* Ca₂AlGe₂ in Ibam, no. 72: r2SCAN volumetric mass density 3.35 g/cm³, energy relative to competing phases 115 meV per atom, E_coh 3.64 eV atom⁻¹, total DOS at the Fermi energy 0.69 per eV per atom
* Zr3Al3C5 in P63/mmc: LDA volumetric mass density 5.32 g/cm³, energy relative to competing phases -3 meV per atom, total DOS at the Fermi energy 0.09 per eV per atom; vs expt.: density = 5.02 g/cm³ (ceramic)
* CdSiP₂ chalcopyrite: r2SCAN+rVV10 volumetric mass density 3.99 g/cm³, energy relative to competing phases -121 meV per atom, E_coh 3.59 eV atom⁻¹; vs expt.: density = 3.998 g/cm³ (X-ray)
* TiGa₁₅Bi₈P₈ in C2, no. 5: r2SCAN+rVV10 volumetric mass density 6.22 g/cm³, energy relative to competing phases 126 meV per atom, E_coh 3.28 eV atom⁻¹
* CaCu5-type ThNi₅: r2SCAN volumetric mass density 10.60 g/cm³, energy relative to competing phases -55 meV per atom, E_coh 5.23 eV atom⁻¹, total DOS at the Fermi energy 0.78 per eV per atom
* Cu₄Ge in I4/m, no. 87: r2SCAN volumetric mass density 8.92 g/cm³, energy relative to competing phases 20 meV per atom, E_coh 3.87 eV atom⁻¹, total DOS at the Fermi energy 0.25 per eV per atom
* AlAs, non-spin-polarized: r2SCAN+rVV10 volumetric mass density 3.72 g/cm³, E_coh 4.01 eV atom⁻¹; vs expt.: AlAs (F-43m): cohesive energy = 178.1 kcal/mol (atomization energy per formula unit); AlAs (zincblende, F-43m): density = 3.7 g/cm³ (298 K)
* tetradymite (Bi2Te2S) in R-3m: r2SCAN+rVV10 volumetric mass density 7.31 g/cm³, energy relative to competing phases -10 meV per atom, E_coh 2.95 eV atom⁻¹; vs expt.: density = 7.4 g/cm³ (tetradymite)